{"compound": "Ta₅Nb₂N₇ (tantalum niobium nitride)", "space_group": "P6̄m2", "method": "HSE06", "calculated E_LUMO − E_HOMO [eV]": 0.000}
{"compound": "Sc4AsS3", "space_group": "I4/mmm", "method": "PET-OMAD-S (machine-learned potential)", "bulk modulus K [GPa]": 103}
{"compound": "In2SnTe", "space_group": "I-42d", "method": "TASK", "calculated maximum gap around the Fermi energy [eV]": 0.208, "calculated E_LUMO − E_HOMO [eV]": 0.208}
{"compound": "Ti-Mo compound Ti₅Mo", "space_group": "P1̄", "system": "Vac_Ti⁰ (13-fold site), periodic cell with 36 atoms", "method": "r²SCAN", "DOS within ~0.4 eV of EF [states/eV per atom]": 1.200}
{"compound": "Ca-Mg-In compound Ca₃MgIn", "space_group": "Cmcm", "system": "(001) surface plane, film thickness 10.9 Å", "method": "r²SCAN", "surface energy γ [J/m2]": 0.6}
{"compound": "ordered HfS₀.₂Se₁.₈", "space_group": "Cm", "system": "ultrathin sheet, 1 layer thick", "method": "HSE06+D3(BJ)", "ionization potential (IP) [eV]": 6.2}
{"compound": "Ca-La-Ag-Ga compound Ca₅LaAg₄Ga₂", "space_group": "I4mm", "system": "long dopant–dopant distance", "method": "TM", "DOS within ~0.4 eV of EF [states/eV per atom]": 0.675}
{"compound": "Pb2Cd2SnSe5", "space_group": "R-3m", "system": "(11-20) surface, 6.3 Å film", "method": "TASK", "calculated direct gap Eg,dir [eV]": 0.327}
{"compound": "barium zinc pyrophosphate", "space_group": "P1̄", "system": "Hg_Zn, substitution level 1/4", "method": "WC", "remark": "doubtful: it includes the strain energy of another functional's geometry", "ΔE_sub [eV]": 2.5}
{"compound": "Nb2VS6", "space_group": "Cm", "method": "r2SCAN+D3(BJ)", "ΔHf [eV atom⁻¹]": -1.2}
{"compound": "α-tungsten diphosphide", "system": "Sb_P (6-fold site), substitution level 1/24", "method": "PBEsol", "DOS within ~0.4 eV of EF [states/eV per atom]": 0.323}
{"compound": "Sr₂Rh₃AgSb₄ (strontium rhodium silver antimonide)", "space_group": "P4̄m2", "system": "Vac_Rh⁰ (4-fold site), periodic cell with 30 atoms", "method": "r²SCAN", "DOS within ~0.4 eV of EF [states/eV per atom]": 0.499}
{"compound": "MgCd₂Se₃ (magnesium cadmium selenide)", "space_group": "Cc", "method": "HSE06", "electron band mass [m₀]": 0.15}
{"compound": "Sb₆S₂Se₂Te₅", "space_group": "C2/m", "system": "ultrathin sheet, 1 layer thick", "method": "HISS", "calculated band gap Eg [eV]": 1.2}
{"compound": "HfTi3Si4", "space_group": "Pmc21", "method": "r²SCAN", "ΔHf [eV atom⁻¹]": -0.8}
{"compound": "Ti-Rh-Co-Sn compound TiRhCoSn", "space_group": "F4̄3m", "system": "(110) surface plane, film thickness 8.7 Å", "method": "PBEsol", "remark": "not the ground state", "average distance from each atom to its closest neighbor [angstrom]": 2.487, "vertical distance between the film's topmost and bottommost nuclei [angstrom]": 7.022, "shortest interatomic distance d_min [angstrom]": 2.352}
{"compound": "ordered InAs₀.₇₅Sb₀.₂₅", "space_group": "Pmm2", "system": "Fᵢ⁰, periodic cell with 32 atoms", "method": "r²SCAN", "largest displacement of a host atom [angstrom]": 0.242}
{"compound": "Ca-Ru-Zn compound Ca₂RuZn₃", "space_group": "R3̄m", "system": "Zr_Ca, substitution level 1/8", "method": "HSE06", "ΔE_sub [eV]": 0.0}
{"compound": "Ca-Pd-Bi compound Ca₂Pd₂Bi", "system": "(100) slab, thickness: approx. 8 Å, indexing: ordered cell", "method": "MS1", "vacuum work function [eV]": 2.7}
{"compound": "Sc-Cu compound Sc₅Cu₂", "space_group": "C2/c", "system": "Cuᵢ⁰, periodic cell with 28 atoms", "method": "PBEsol", "remark": "doubtful: it relaxed to a cell whose proportions differ from the given one's by over 8%", "DOS within ~0.4 eV of EF [states/eV per atom]": 1.052}
{"compound": "weissbergite (thallium antimony sulfide)", "system": "As_S (site 4 of 4), substitution level 1/16", "method": "PBEsol", "a-axis lattice constant [angstrom]": 5.996, "unit-cell parameter b [angstrom]": 6.598, "lattice parameter c [angstrom]": 11.67, "mean shortest interatomic distance from the doping site [angstrom]": 2.684, "lattice volume change on a per-atom basis [%]": -0.548}
{"compound": "Li4SrBi2", "space_group": "R-3m", "method": "LDA", "calculated band gap Eg [eV]": 0.5}
{"compound": "Nb-Mn-Ru compound Nb₆Mn₅Ru", "space_group": "Immm", "method": "PET-OMat-S (machine-learned potential)", "bulk modulus K [GPa]": 207}
{"compound": "Ag2SiTe3", "space_group": "Cc", "method": "r²SCAN", "ΔHf [eV atom⁻¹]": -0.1}